Calculated properties

| compound | system | theory | remark | average net atomic charge (Bader) of surface oxygen with 3 cation neighbors [e] | mean metal–ligand bond length of surface OH species attached to 1 metal centre [angstrom] | mean net Bader charge of OH attached to 1 cation at the surface [e] |
|---|---|---|---|---|---|---|
| unsupported (101̄0) nanosheet of 6 cation layers taken from the wurtzite polymorph of AlN (P6_3mc) | 2×1 in-plane cell, uptake of 3 H₂O per face per 31 Å² | r²SCAN+rVV10 | not checked against measurements | -1.69 | 1.70 | -0.85 |
| a free-standing (11-20) film of 10 cation layers cut from wurtzite (P63mc) GaN | with 4 H2O taken up on each face per 29 Å² cell | r²SCAN+rVV10 | not checked against measurements | -1.30 | 1.82 | -0.68 |